Within r2SCAN, Ti-for-Si substitution at the (011) twin boundary of MnP-structure NiSi (3.01 solute atoms per nm²) (remark: the solute's site lies off the boundary plane; the solute changed the boundary's structure) is found to have a minimum Ti-Ni distance of 2.42 Å, a minimum Ti-Si distance of 2.73 Å, a Bader charge on the titanium solute of 1.46 e and an expansion normal to the boundary relative to the clean boundary of 0.19 Å.